Calculations on CdSnO3 (space group C2/m) ((001)-plane biaxial strain: -2%) with DFT-LDA yield an a-axis length of 13.64 Å, a length of lattice vector b of 3.194 Å, a c-axis length of 6.351 Å, a density of 6.921 g/cc, a ⟨dNN⟩ of 2.033 Å and a smallest first-neighbour distance of oxygen of 1.949 Å. In the lab, unstrained CdSnO3 (perovskite type, Pnma) shows a density of 7.615 g/cm³ (X-ray cell volume).
Calculations on FeCoPtNi (space group Pmmm) (-0.8% uniaxial strain along [001]) with GGA-PBEsol yield an a-axis length of 3.596 Å, a length of lattice vector b of 3.617 Å, a c-axis length of 3.653 Å, a density of 12.88 g/cc, a ⟨dNN⟩ of 2.550 Å and a smallest first-neighbour distance of cobalt of 2.550 Å.
Calculations on Ca2Co2O5 (space group Pbam) with r²SCAN yield an a-axis length of 5.375 Å, a length of lattice vector b of 10.07 Å, a c-axis length of 3.692 Å, a density of 4.619 g/cc and a ⟨dNN⟩ of 1.974 Å.
Calculations on Cd2HgZnSe4 (space group Cm) ((001)-plane biaxial strain: -2%) with GGA-PBE yield an a-axis length of 14.00 Å, a length of lattice vector b of 4.216 Å, a c-axis length of 7.613 Å, a density of 6.026 g/cc, a ⟨dNN⟩ of 2.571 Å and a smallest first-neighbour distance of mercury of 2.687 Å.
With GGA-PBE, we obtain for AlBAs2 (space group R3m) (+1.2% uniaxial strain along [1-100]) an a-axis length of 3.750 Å, a c-axis length of 18.70 Å, a density of 4.133 g/cc, a ⟨dNN⟩ of 2.200 Å, a smallest first-neighbour distance of arsenic of 2.088 Å and a longest As–neighbour distance in the first coordination sphere of 2.486 Å.
Calculations on BN (space group F-43m) (at 4.5 GPa) with GGA-PBE yield an a-axis length of 3.609 Å, a density of 3.506 g/cc and a ⟨dNN⟩ of 1.563 Å. As measured, BN (cubic, F-43m) at ambient pressure has a density of 3.47 g/cm³ (298 K). As measured, BN (zinc blende, F-43m) has a = 3.615 Å (high-pressure form).
Calculations on ZrTa5C6 (space group P2/m) with GGA-PBEsol yield an a-axis length of 5.480 Å, a length of lattice vector b of 3.166 Å, a c-axis length of 7.756 Å, a density of 13.18 g/cc, a ⟨dNN⟩ of 2.223 Å and a conventional unit cell angle β of 90.05 °.
With PBE+D3(BJ), we obtain for W3MoSe8 (space group Imm2) ((001)-plane biaxial strain: -1%) an a-axis length of 3.248 Å, a length of lattice vector b of 25.28 Å, a c-axis length of 5.697 Å, a density of 9.081 g/cc, a ⟨dNN⟩ of 2.528 Å and a smallest first-neighbour distance of selenium of 2.523 Å.